Q: What does PBEsol ΔSCF on r2SCAN+rVV10 geometries give for a surface N atom (bonded to 2 H, and to C of the adsorbate; donating an H bond to O; 1.7 Å above the adsorbate-free surface's top heavy atom) beside reacted W(CO)6 (turned into C6H2NO6W (with NH2 from the slab, on Hf)) on aminated monoclinic HfO$_{2}$(001) with 3.8 × 10¹⁴ cm⁻² bridging NH$_{2}$ and 3.8 × 10¹⁴ cm⁻² bridging OH (coverage = 0.95/nm2) (remark: its lab check passed, but had no case like this; the surface is metastable, as it has a lower form; other products may be lower)?
A: The binding energy E$_{b}$ of the nitrogen 1s level with respect to the vacuum level of the surface without adsorbates (calibrated to one measured line) is 404.21 eV.

Q: What does PBEsol ΔSCF on r2SCAN+rVV10 geometries give for an N atom (bonded to H, C and Si, and to Zr of the surface) of intact adsorbed SiH2(NHtBu)2 on bare monoclinic ZrO2(-111) (coverage 0.75 per nm²) (remark: its lab check passed, but had no case like this)?
A: The binding energy E$_{b}$ of the nitrogen 1s level with respect to the vacuum level of the surface without adsorbates (calibrated to one measured line) is 403.66 eV.

Q: What does RPBE ΔSCF on r2SCAN+rVV10 geometries give for an N atom (in C6H14N; bonded to 2 C, and to Ti of the surface) of the adsorbed product of the step SiH3(NiPr2) → SiH3* + NiPr2* on clean TiN(100) surface (coverage = 0.86/nm2) (remark: its lab check passed, but had no case like this; the product may have lower forms)?
A: The N 1s core-level binding energy (CLBE, Fermi-level reference, aligned to one measured peak) is 397.61 eV and the N 1s binding energy shift relative to the substrate peak is 0.39 eV.

Task: estimate the r2SCAN ΔSCF on r2SCAN+rVV10 geometries result for an N atom (in C8H20HfN2; bonded to 2 C and Hf; one of 2 alike) of the adsorbed product of the step O-Hf(NEt2)3* + H → O-Hf(NEt2)2* + HNEt2 (earlier: Hf(NEt2)4 binds at O-H and loses NEt2 as HNEt2) on (101)-oriented α-cristobalite SiO$_{2}$ with a single-silanol surface concentration of 4.9 × 10¹⁴ cm⁻² (coverage = 0.61/nm2) (remark: its lab check passed, but had no case like this; the product may have lower forms).
Answer: binding energy E$_{b}$ of the nitrogen 1s level with respect to the vacuum level of the surface without adsorbates (calibrated to one measured line) 402.55 eV

Q: What does HSE06 ΔSCF on r2SCAN+rVV10 geometries give for an N atom (in C11H24HfN3; bonded to H, 2 C and Hf) of reacted HfCp(NMe2)3 (turned into C11H24HfN3 (with H from the slab, on O)) on (0001) surface of β-Si$_{3}$N$_{4}$ with OH and NH coverages of 6.0 and 6.0 nm⁻² (coverage = 0.67/nm2) (remark: its lab check passed, but had no case like this; the surface is metastable, as it has a lower form; other products may be lower)?
A: The binding energy E$_{b}$ of the nitrogen 1s level with respect to the vacuum level of the surface without adsorbates (calibrated to one measured line) is 405.43 eV and the N 1s binding energy shift relative to the substrate peak is 2.53 eV.

Q: What does r2SCAN ΔSCF on r2SCAN+rVV10 geometries give for a surface N atom (bonded to 3 Ga, and to N of the adsorbate; 0.1 Å below the adsorbate-free surface's top heavy atom) beside intact adsorbed N2O on clean GaN(10$\bar{1}$0) surface (coverage = 1.01/nm2) (remark: its lab check passed, but had no case like this)?
A: The binding energy E$_{b}$ of the nitrogen 1s level with respect to the vacuum level of the surface without adsorbates (calibrated to one measured line) is 402.91 eV, the N 1s binding energy shift relative to the substrate peak is 1.12 eV, the N 1s XPS shift due to initial-state effects, measured from the substrate's own peak is 0.66 eV and the core-hole screening contribution to the N 1s BE shift relative to the substrate signal is 0.46 eV.